First-principles data

Formula & Symmetry & Case & Method & Remark & Result \\
\hline
In₆NPAs₄ & Pm & - & MACE-MPA-0 (machine-learned potential) & without LO-TO splitting & highest zone-center phonon 448 cm-1 \\
Pb₃Ge₂O₇ & R-3c & at the lattice parameters of Pb₃Si₂O₇ & DFT (PBEsol) & without LO-TO splitting & highest zone-center phonon 790 cm-1 \\
LiVRuSi & F-43m & on the lattice of LiTaRuSi & HSE06 hybrid DFT & - & theoretical band gap 1.03 eV \\
ZnCa₃O & Pm-3m & biaxially strained by -2% in the (110) plane & DFT (PBEsol) & - & volume 21.0 Å³/atom \\